Computed values

We ran DFT (PBE) on Ce2Si3 [Cmcm] and found that its average volume per atom is 21.2 Å³ per atom. We ran r2SCAN meta-GGA on NiF [I-4m2] and found that its average volume per atom is 10.9 Å³ per atom. We ran r2SCAN meta-GGA on Al2BaS4 [Cccm] and found that its average volume per atom is 25.8 Å³ per atom. We ran r2SCAN meta-GGA on AlTi3C4 [Immm] and found that its average volume per atom is 9.9 Å³ per atom.